Task: estimate the r2SCAN meta-GGA result for monoclinic Mg2MnNi2Ga (C2).
Answer: maximum local magnetic moment 3.46 Bohr magnetons, magnetisation μ_0M 0.00 T, absolute spin polarisation at the Fermi level 0.00 % and FM stabilisation energy against the most favourable competing order -32 meV per magnetic atom

Task: estimate the DFT (PBEsol) result for orthorhombic Na2FeN2 (Ibam).
Answer: maximum local magnetic moment 1.27 Bohr magnetons, magnetisation μ_0M 0.00 T, absolute spin polarisation at the Fermi level 0.00 % and FM stabilisation energy against the most favourable competing order -34 meV per magnetic atom

Q: What does DFT (PBEsol) give for cubic Pd3TiS4 (Pm-3n)?
A: The maximum local magnetic moment is 1.17 Bohr magnetons, the magnetisation μ_0M is 0.00 T, the absolute spin polarisation at the Fermi level is 0.00 % and the FM stabilisation energy against the most favourable competing order is -34 meV per magnetic atom.

Q: What does r2SCAN meta-GGA give for orthorhombic Tc3Mn3Sn2 (Amm2) (remark: the magnetic order is undecided)?
A: The maximum local magnetic moment is 3.66 Bohr magnetons, the magnetisation μ_0M is 0.00 T, the absolute spin polarisation at the Fermi level is 0.00 % and the FM stabilisation energy against the most favourable competing order is -84 meV per magnetic atom.

Task: estimate the r2SCAN meta-GGA result for YCo3Ti2N4 (C2/m) (remark: the magnetic order is undecided).
Answer: maximum local magnetic moment 2.12 Bohr magnetons, magnetisation μ_0M 0.52 T, absolute spin polarisation at the Fermi level 46 % and FM stabilisation energy against the most favourable competing order 0.0 meV per magnetic atom

Q: What does r²SCAN+U give for monoclinic CrTcOF5 (P2/c)?
A: The maximum local magnetic moment is 2.40 Bohr magnetons, the magnetisation μ_0M is 0.00 T and the FM stabilisation energy against the most favourable competing order is -144 meV per magnetic atom.

Q: What does r²SCAN+U give for CoRuO2(BO3) (P21/c)?
A: The maximum local magnetic moment is 2.56 Bohr magnetons, the magnetisation μ_0M is 0.00 T and the FM stabilisation energy against the most favourable competing order is -114 meV per magnetic atom.

Task: estimate the r2SCAN meta-GGA result for CoMnO2 (Pmn21).
Answer: maximum local magnetic moment 3.83 Bohr magnetons, magnetisation μ_0M 0.00 T and FM stabilisation energy against the most favourable competing order -162 meV per magnetic atom